compound	symmetry	case	functional	result
tetragonal indium zirconium bromide (In₂ZrBr₆)	P4/mnc, No. 128	(101) surface, against: TiO2	r2SCAN+rVV10	semilocal ionization energy 6.48 eV; electron affinity (semilocal DFT) 4.19 eV
AlN: AlN with 1 Ge added, and 1 Al and 2 N removed, in charge state −1, structure f6050c	-	-	PBEsol	total energy change from the initial state -1.60 eV
H|Si2|Br at −2% strain with 5×10¹² holes per cm²	-	-	LDA (charged gate)	electric-field-induced band gap shift -35 meV; V_G -0.425 V; capacitance-equivalent oxide thickness 1.80 nm
monoclinic intermetallic Nb₃Os₂CuSn₃	Cc, No. 9	-	r2SCAN	bulk modulus B 162 GPa
BaNH	P4/nmm	(001) surface	r2SCAN+rVV10	ionization potential 2.08 eV
Si:As (32 nm, 4×10²⁰ cm⁻³) on Si:In (4×10¹⁸ cm⁻³) annealed for 0.06 s at 1188 °C	-	-	PBEsol	drive-in distance 3.60 nm; sheet resistivity 199 Ω/sq; abruptness at the junction 0.644 nm/decade; active doping level at the surface 18.7 10¹⁹ cm⁻³
orthorhombic thorium ruthenium carbide (ThRuC₂)	Amm2, No. 38	-	r2SCANh	calculated electronic band gap 0.00 eV
cubic intermetallic LaThRu₂	Pm3̄m, No. 221	-	r2SCAN+rVV10	enthalpy of formation -0.23 eV/atom
rhombohedral CdAlAsSe	R3m, No. 160	-	a fit to the RPA's screening (on r2SCAN's bands)	range-separation parameter μ 1.18 Å⁻¹
Ti6N2H	P-31m	(11-22) surface	r2SCAN	work function Φ 3.29 eV
monoclinic Ba₂SiSe₄	P2₁/m, No. 11	-	HSE06	calculated E_g^dir 3.29 eV
rhombohedral gold molybdenum sulfide (AuMo₆S₈)	R3̄, No. 148	compare: mixture	BEEF-vdW against the same mixture	formation energy from competing phases (BEEF-vdW) 71 meV per atom
orthorhombic cesium zinc hydride (Cs₂ZnH₄)	Pnma, No. 62	-	r2SCAN	calculated density 3.72 g/cm^3; energy above the convex hull of competing phases -47 meV per atom; cohesive energy per atom 2.08 eV/atom
tetragonal calcium nickel arsenide (CaNi₂As₂)	I4/mmm, No. 139	(001) surface, without spin polarization	r2SCAN+rVV10	work function Φ 2.60 eV
tetragonal intermetallic Sr₃Y₂Pd₅	P4/mmm, No. 123	-	LDA	magnetization M 0.00 Bohr magnetons per atom
Heusler Rh₂CuSn (110)	-	-	PET-MAD	adsorption energy of intact CH₄ from a machine-learned potential, with geometries optimized by the same potential -0.11 eV; MLIP energy of adjacent coadsorbed CH₄ fragments (MLIP-relaxed structures) -0.03 eV